Simulation summary

| crystal | symmetry | case | method | result |
|---|---|---|---|---|
| YZr4N4 | C2/m | spin-orbit: if heavy | r²SCAN | resistivity at 300 K of a square wire 8 nm wide in r2SCAN, with any correction for spin-orbit coupling 57.4 μΩ cm |
| As4 Ga4 Hg1 S1 | R3m | - | HSE | complexity factor of the electrons in HSE06 0.9; electron mass in HSE06, in the lightest direction 0.07 mₑ; electron mass in HSE06, in the heaviest direction 0.07 mₑ; least vertical distance from the electrons' band to the next, near its edge, in HSE06 0.59 eV; assured complexity factor of the electrons in HSE06 0.9; assured density-of-states mass of the electrons in HSE06 0.07 mₑ |
| N3 P1 Th3 | R3m | temperature: 600, bands: hse06, doping: 19 | Boltzmann transport at a constant relaxation time (r2SCAN's bands fitted to HSE06's, with spin-orbit coupling) | Seebeck coefficient with 10¹⁹ electrons per cm³ at 600 K from the bands alone -474 μV/K; conductivity mass with 10¹⁹ electrons per cm³ at 600 K 1.03 mₑ; complexity factor with 10¹⁹ electrons per cm³ at 600 K 2.7; peak power factor with electrons at 600 K for 10 fs 34.5 μW/(cm K²); peak power factor with electrons at 600 K for 10 fs along the best axis 44.2 μW/(cm K²); ratio of the best axis's peak power factor with electrons at 600 K to the worst axis's at that doping 2.9 |
| Cd4 O5 Zn1 | I4̄ | - | r²SCAN | shear modulus 19 GPa; Young's modulus 55 GPa |